Calculated properties

RPBE on rescaled r²SCAN geometries run on cobalt disilicide (Fm-3m, No. 225), cleavage fracture on a (111) plane decorated with P_Si substitutional defects, fluorite-type structure, 2.05 P per nm² or 1 per 4 primitive cells of the plane, neutral cell, cut between atomic planes 1.53 Å apart, with Si outermost on both sides (remark: not checked against measurements) finished: change in rigid work of separation per P atom relative to the pure crystal = -0.91 eV, ideal cleavage strength (rigid separation, estimated at the opening where the r2SCAN stress peaks) = 23.8 GPa, relative shift of the maximum traction from the pure-crystal value, estimated at the opening of maximum traction in r2SCAN = -5.3 %